DFT results

α-cristobalite SiO2(101) with 4.9 single silanols per nm², band of the N-N stretch of NH2 bonded to N and Ru (mixed with the wag of NH2 bonded to N and Ru; one mode per cell) at the reacting site after the step O-Ru(EtCp)* + N2H4 → O-Ru(NHNH2)* + EtCpH (earlier: Ru(EtCp)(dmpd) binds at O-H and loses dmpd as Hdmpd; dmpd = 2,4-dimethylpentadienyl), 1.6 nm² cell
functional: rev-vdW-DF2
remark: the product may have lower forms
mean length of the stretching bonds: 1.433 Å

rutile TiO2, Hg_Ti, overall spin moment 0 μB when the defect charge is 0, 1 μB when it is -1, metastable arrangement when it is -1
functional: HSE06
remark: one charge is never the lowest (negative U); the carrier moves to other atoms on the way, and a lower barrier may exist; depends on the cell's size; from an extrapolated curve; such barriers missed their lab check, and real ones can be far lower
Marcus capture barrier (electron capture at charge 0): 0.08 eV

CuI* → Cu* + I* on θ-CuAl2(001) (Al-terminated) with 6.2 C2H5/nm² preadsorbed, slab area 1.46 × 10⁻¹⁴ cm² per cell
functional: harmonic transition-state theory on optB88-vdW//rev-vdW-DF2
remark: the same calculation in rev-vdW-DF2 missed its lab check on clean surfaces' barriers; the layer has a lower arrangement that the search missed; the barrier may be too high, as the path starts above the reactants' lowest state; the saddle has no imaginary mode on a rigid slab; the surface itself rearranges
log10 of the reaction probability per collision from the gas (300 °C, if the layer doesn't block it): 0.0

SnSSe (Se/Sn/S, bottom to top) atop monolayer ZrSe2, AbC BaC stacking, stacking sequence read from the bottom up, capital letters denote anions, lattice-matched by strain
functional: optB86b-vdW
remark: not checked against measurements; sensitive to the choice of valence shells
energy relative to AbC AcB stacking: 18.90 meV per unit cell
interlayer spacing between the facing atomic planes: 3.114 Å

reaction NiCp(NO)(g) + 3/2 chd(g) → Ni(s) + 3/2 C6H6(g) + CpH(g) + 1/2 N2(g) + H2O(g), chd: 1,3-cyclohexadiene
functional: RPBE//rev-vdW-DF2
remark: this method missed its lab check, putting depositions too far uphill
electronic reaction energy: -2.68 eV
reaction free energy with each gas at 1 bar (200 °C): -3.76 eV
reaction free energy with each gas at 1 bar (300 °C): -3.96 eV
reaction free energy with each gas at 1 bar (400 °C): -4.17 eV

CH3NH2(ads) → CH3NH(ads) + H(ads) on RuAl(110) with mixed Al/Ru termination
functional: rev-vdW-DF2
N-H distance in the transition state (breaking bond): 1.41 Å
magnitude of the transition state's imaginary frequency (rigid slab): 1102 cm-1
net Bader charge on the adsorbate in the transition state: -0.36 e
zero-point correction to the forward barrier: -0.21 eV

the aqueous cleavage of the Ge-Ge bond of GeH2(OH)-GeH3 (a cluster model of germanium) by HF with H3O⁺, 3 further explicit waters, etchant at 1 mol/L, its parts already together, direct path with no adduct
functional: r²SCAN-D4/SMD//B3LYP-D4
remark: this method missed its lab check; ωB97M-V's barriers for Ge and SiGe are far above those from measured etch rates
Gibbs energy barrier at 25 °C (largest rise from the reactants or any minimum reached first): 148.8 kJ/mol
log10 of the Eyring rate per bond in s⁻¹ (25 °C, 1 mol/L of preassociated etchant): -13.3

reconstructed clean monoclinic HfO2(001) in which each replaced O then gave way to 2 F, at 8.5 per nm², recoil ejection of HfF5 from the surface, outward-normal kick to the whole HfF5 group incl. shared ligands, 1 Hf-O, 1 Hf-F and 5 F-Hf bonds to the surface, Hf 1.57 Å below the highest atom, 1.06 nm² cell, 0 K, one trajectory, 9.425 eV recoil
functional: r²SCAN molecular dynamics
remark: may be off, as the trajectory didn't conserve energy well
angle of its flight from the normal (as the HfF4 comes clear): 34 degrees
kinetic energy of its lateral motion (as the HfF4 comes clear): 0.30 eV
kinetic energy of its rotation and vibration (as the HfF4 comes clear): 0.80 eV
kinetic energy of the slab (as the HfF4 comes clear): 1.90 eV
largest displacement in the slab (as the HfF4 comes clear): 1.29 Å